amorphous InGaZnO4 with 6.9 OH per 100 Å² of surface, reaction HfCl4 → HfCl3* + Cl* at a full inhibitor layer of (dimethylamino)trimethylsilane (bound by SiMe3(NMe2) + H* → SiC3H9* + C2H7N; 3.4 per nm²), less one molecule per cell,, 1.16 nm² surface unit cell, gas-phase pressure of 10 Pa by transition-state theory on optB88-vdW//r2SCAN+rVV10 (remark: not checked against measurements; from a constrained structure, not a true saddle; one patch of a glass that a learned potential made; the product can fall back, so it assumes a further step that takes 1 s; the slab has a lower form; the top may be a constrained point on the way into the layer; with estimated vibrations) => base-10 logarithm of the per-site net rate in s⁻¹ at 150 °C, assuming no competing reactions 3.4, base-10 logarithm of the per-site net rate in s⁻¹ at 250 °C, assuming no competing reactions 2.4, base-10 logarithm of the per-site net rate in s⁻¹ at 350 °C, assuming no competing reactions 0.1
monoclinic HfO2 in P21/c, No. 14, H–F complex (H_i–F_O), O site in a shell of 3 Hf, mean radius 2.08 Å, charge states 0 and -1 with net moments of 0 μB and 1 μB respectively by DD-r2SCAN (remark: one charge is never the lowest (negative U); from an extrapolated curve; such values missed their lab check) => Franck–Condon relaxation energy in charge state -1 after a vertical transition from charge state 0 0.89 eV, S (q = -1, from the q = 0 geometry) 24
(10-14) NiCl2 surface, reaction Ni* + 2 Cl* + NH3(g) → Ni vacancy + NiCl2(NH3)(g) at a top Ni atom (originally bonded to 5 Cl), 1.44 nm² supercell by r2SCAN+rVV10 (remark: not checked against measurements) => energy of the overall reaction per atom removed 2.11 eV
quartz-type GeO2, interstitial As (As_i), at the energy minimum of the migration path by DFT (r2SCAN) (remark: a rival form or path lies close; not checked against measurements) => lowest principal elastic dipole moment at charge +3 and EF = Ev (positive sign: defect expands the lattice) -0.8 eV, middle eigenvalue of the elastic dipole tensor, charge state +3, EF at the valence band maximum (positive for lattice expansion) 0.5 eV, largest principal value of the elastic dipole tensor in charge state +3 with the Fermi level at the VBM (positive for lattice expansion) 9.6 eV
one C atom on free-standing monolayer h-BN with a divacancy, at the point of landing by r2SCAN+rVV10 => distance from the centre plane of the sheet 0.55 Å, C Bader charge 0.89 e, magnetic moment in the PAW sphere of C 0.00 μB, distance from the guest C to the nearest N atom in the sheet 1.39 Å, maximum atomic displacement Δr_max within the membrane 0.41 Å, total magnetization 0.00 Bohr magnetons
Nb2P5 in Pnma, No. 62 by rev-vdW-DF2 (remark: not checked against measurements) => enthalpy of formation (from solid Nb and black phosphorus) -0.62 eV/atom
gas-phase reaction B(allyl)Me2 → BMe2 + allyl by PBE0-D3(BJ) (remark: not checked against measurements) => enthalpy of bond dissociation at 298 K 348.2 kJ/mol, molar reaction entropy Δ_rS_m at 298 K and 1 bar 170 J/(mol K)
the second transition state in the aqueous cleavage of the Si-O bond of Si(OSiH3)F2-OSiH3 (a cluster model of SiO2) by NH2OH (by its O), 3 further explicit waters, etchant at 1 mol/L, associative path; at this point: Si-O forms by ωB97M-V/SMD//B3LYP-D4 => Si-O WBO (bond to leaving group) 0.63, intrinsic atomic orbital partial charge on the central silicon atom 1.93 e, intrinsic atomic orbital (IAO) charge of the departing oxygen -1.01 e, Wiberg index of the developing Si···O bond 0.08
gaseous Zn(tBu)2, name: bis(tert-butyl)zinc by r2SCAN-D4//ωB97X-D3(BJ) (remark: not checked against measurements; the ion is at best metastable) => EA_ad -0.10 eV, VDE (anion) 0.55 eV
reactant complex (RC) for the ligand-exchange reaction BCl3 + Al(C2H5)3 → BCl2CH2CH3 + Al(C2H5)2Cl in the gas phase, in the singlet electronic state by PW6B95-D3(BJ)//ωB97X-D3(BJ) (remark: not checked against measurements) => enthalpy relative to the separated reactants at 298 K -23.9 kJ/mol
aqueous conversion of [Ca(C6H5O7)(H2O)5]⁻ (dodecahedral, singlet, ligand bound by 1 alcohol OH and 2 carboxyl O, protonated at coordinated alcohol O) to [Ca(C6H5O7)(H2O)4]⁻ (capped octahedral, singlet, ligand bound by 1 alcohol OH and 2 carboxyl O, protonated at coordinated alcohol O), balanced by liquid water; ligand, in any protonation state: citrate by ωB97M-V/SMD//B3LYP-D4 with no outer waters (remark: not checked against measurements) => standard Gibbs energy change at 25 °C -2.2 kJ/mol
B and Lu co-doped wurtzite AlN (8.33% and 8.33% of cation sites, respectively), no applied stress, one SQS realization with cell contents Al40B4Lu4N48 by DFT-PBEsol (remark: the same calculation in r2SCAN+rVV10 missed its lab check) => kt^2 8.3 %
cleavage of the V–O bond by HCl in water for the VO(OH)2-OVO(OH)2 cluster model of V2O5, 1 M pre-complexed etchant, +3 explicit H2O, new metal-ligand bond forms first by ωB97M-V/SMD//B3LYP-D4 (remark: this method missed its lab check; the metal has fewer neighbors than in many solids, so may react far more easily than its film; the metal may hold too few waters; ωB97M-V's barriers on metals are below measured ones; forms with a further bridge, which can be much lower, were left out) => ΔG‡ at 25 °C (maximum rise in G from the reactants or any prior minimum) 54.6 kJ/mol, log10 k (Eyring, per bond, k in s⁻¹, 25 °C, 1 M preassociated etchant) 3.2
amorphous indium zinc oxide with an atomic In:Zn ratio of 1:3, In atom (bonded to 6 O; 3.31 Å from the defect) at interstitial H (charge -1; as a hydroxyl; nearest metals Zn at 2.2 Å, Zn at 2.4 Å, Zn at 2.4 Å, In at 2.6 Å and Zn at 2.7 Å) by DFT (r2SCAN) (remark: such values missed their lab check, which had only other elements; a learned potential made the glass; it may ionize in a larger cell; metals trap two of the electrons, and in HSE06 such forms are almost never as stable as charge +1; includes a lasting rearrangement of the glass) => C_Q (e²qQ/h) of ¹¹⁵In -288 MHz, quadrupolar asymmetry parameter ηQ 0.31
AlCl3 adsorbate on NH2/NH-terminated β-Si3N4(10-10) (4.5 NH2 nm⁻², 4.5 NH nm⁻²), molecularly adsorbed at 0.76 per nm² by r2SCAN+rVV10 => adsorption-induced deformation energy of the surface 1.39 eV, adsorbate deformation energy 1.93 eV, ΔE_int of the deformed adsorbate and slab -6.01 eV, nonlocal dispersion contribution to the adsorption energy -0.39 eV, zero-point energy change upon adsorption (ΔZPE) 0.03 eV, highest-frequency harmonic mode of the adsorbate 496 1/cm
rhombohedral Cu9S5, after r2SCAN structural relaxation by PBEsol + Boltzmann transport with a constant mean free path (remark: the same calculation in r2SCAN missed its lab check; so anisotropic that a polycrystal's value can lie far from the mean) => apparent carrier density 1/(e·abs(⟨RH⟩)) at 295 K 0.546 ×10²² cm⁻³, Hall mobility at 295 K normalized to a 1 nm mean free path 3.78 cm²/Vs
HfSiO4 in I41/amd, vacancy of O next to a vacancy of O, charge +1, spin 1/2, about C2v symmetry, nucleus: O with 1 Si at 1.63 Å and 2 Hf at 2.03 to 2.28 Å, 5.48 Å from the atom with the most spin, mean of 2 alike by hybrid DFT (HSE06) => isotropic ¹⁷O HFCC -6.33 MHz, anisotropic ¹⁷O hyperfine coupling constant b (A∥ = a + 2b) -0.49 MHz, electric quadrupole interaction constant eQV_zz/h of O-17 -3.11 MHz, electric field gradient asymmetry parameter 0.74, ∫(ρ↑ − ρ↓) dV over the atom's Voronoi cell 0.003 electrons, PAW-sphere s spin population of the atom 0.001 electrons
the gas-phase dissociative electron attachment e⁻ + NbOF3 → NbOF2 + F⁻ by PBE0-D3(BJ)//ωB97X-D3(BJ) (remark: not checked against measurements) => Eth (thermochemical, 0 K) 2.89 eV
HfCl4 on α-cristobalite SiO2 (101) with 4.9 OCH3 per square nanometre, molecularly adsorbed at 0.61 per nm² by r2SCAN+rVV10 (remark: distant slab atoms move, so it may depend on the cell's size) => Bader charge on the adsorbate (net, positive for electron loss) -0.06 e, adsorption-induced vacuum level shift 0.78 eV
a Si dangling bond (backed by two Si and one O) near the interface of SiO2 on Si(001), 1.2 Å into the Si from interface 1, total charge 0, reaction: Si• + NH3 → Si-NH2 + H by r2SCAN+rVV10 (remark: one path at one site in one model; the released atom ends up bonded, not free; an end point may not be fully relaxed; the path dips below its end; not checked against measurements) => relative energy of the final state (zero: separated neutral dangling bond and NH3 gas molecule) -0.53 eV
loss of the cyclo-CCHCHCHCH ligand from Ir(cyclo-CCHCHCHCH)(CH2CHCHCH2)* to the Ir(111) surface, leaving Ir(CH2CHCHCH2)* by optB88-vdW//rev-vdW-DF2 (remark: the same calculation in rev-vdW-DF2 missed its lab check; the saddle has no imaginary mode on a rigid slab) => reaction barrier measured from the adsorbed reactant 1.05 eV
scission of CH3I* into CH3* and I* on the (011) face of PtSi terminated by Si (axes b < a < c) by rev-vdW-DF2 (remark: this method missed its lab check) => reaction barrier measured from the adsorbed reactant 0.42 eV, transition-state energy relative to the gas-phase reactant -0.12 eV
interstitial chlorine in amorphous indium gallium zinc oxide (In:Ga:Zn = 4:1:1), at a site where it rests at charge -1 as a chloride ion, with Cl bonded to Zn at 2.47 Å, In at 2.49 Å, In at 2.75 Å, In at 2.96 Å, Fermi level at the conduction band minimum, against ½Cl2 by HISS (remark: a learned potential made the glass; not checked against measurements; one site in one model) => formation energy in charge state -1 -0.60 eV
the gas-phase dissociative electron attachment e⁻ + (SiMeCl2)2 → CH3SiCl2SiCl2⁻ + CH3, parent molecule: 1,1,2,2-tetrachloro-1,2-dimethyldisilane by r2SCAN-D4//ωB97X-D3(BJ) (remark: not checked against measurements) => Eth (thermochemical, 0 K) 0.86 eV
amorphous Si2N2O functionalized with NH2 at 1.7/nm², OH at 3.4/nm² and NH at 3.4/nm², reaction O-H* + HfCl4 → O-HfCl3* + HCl at a full inhibitor layer of (dimethylamino)trimethylsilane (bound by SiMe3(NMe2) + H* → SiC3H9* + C2H7N; 2.5 per nm²), 1.18 nm² surface unit cell, gas-phase pressure of 10 Pa by transition-state theory on ωB97M-V//r2SCAN+rVV10 (remark: not checked against measurements; from a constrained structure, not a true saddle; its edge-sharing tetrahedra may be unusually reactive; one patch of a glass that a learned potential made; the slab has a lower form; with estimated vibrations) => log10 of the first-order rate constant for reaction of the adsorbed species, in s⁻¹, at 250 °C -9.1
wurtzite AlN with Be on 25% of the cation sites and Si on 25% of the cation sites, stress-free, one quasi-random Al24Be12Si12N48 cell by r2SCAN+rVV10 => effective coordination number of N 3.8, average bond distance of N to its bonded neighbors 1.815 Å
H3PO4 + Ge(OH)3(NHGeH3) = P(O)(OH)2(OGe(OH)3) + GeH3(NH2) (aqueous, forward reaction), non-ionized species at 1 mol·L⁻¹ in pure water, solvent not modeled explicitly by PBE0-D3(BJ)/SMD//B3LYP-D4 (remark: checked against only a few measurements) => reaction free energy at 25 °C -8.1 kJ/mol
t-phase (P42/nmc) Hf0.5Zr0.5O2 with Y and Sc dopants on 6.25% and 6.25% of the cation sites and compensating vacancies on 3.12% of the O sublattice, no applied stress, one SQS realization with cell contents Hf14Zr14Y2Sc2O62 by hybrid DFT (HSE06) (remark: not checked against measurements; the tetragonal cell is distorted, and is tetragonal only on average) => shortest edge length of the pseudo-cubic unit cell 5.089 Å, bpc (apc ≤ bpc ≤ cpc) 5.090 Å, longest pseudocubic lattice constant 5.151 Å
substitutional nitrogen defect (N_O) in a junction of orthorhombic Hf0.5Zr0.5O2 between two W(001) slabs, 1.8 Å from the terminating plane of the electrode at interface 2, local bonding 1 W + 2 Zr, density per area 7.5×10¹³ cm⁻² by LAK (remark: one site in one model; only its sign was checked against measurements) => change in n-type Schottky barrier height, ΔSBH_n (positive with rising EWF) -0.05 eV
the gas-phase reaction Sc(Me-amd)Cp2 → ScHCp2 + CH3NC(CH3)NCH2, Me-amd: N,N'-dimethylacetamidinate by ωB97M-V//PBE0-D3(BJ) (remark: not checked against measurements) => molar reaction enthalpy at 298 K 323.6 kJ/mol
heavily gallium-doped silicon (Fd-3m, 3.12% of sites substituted, 1.5×10²¹ cm⁻³), neutral dopants on a regular lattice, r2SCAN cell of the dopant-free crystal, SOC off by TASK on r2SCAN geometries (remark: not checked against measurements) => v_doped/v_undoped (band velocity at the Fermi surface, supercell folding corrected) 1.01, Bloch character of the unfolded band at the Fermi energy 81 %, gallium admixture in the band at the Fermi energy 10 %, replaced-atom character of the undoped band at the Fermi surface 3.1 %
O3 adsorbed on Ru(0001) precovered with 9.8 O per nm², 1.02 nm² cell by RPBE//rev-vdW-DF2 (remark: the same calculation in rev-vdW-DF2 missed its lab check on clean surfaces; an adsorbed state may be short-lived; it may split as it lands) => E_ads (negative if bound) -1.53 eV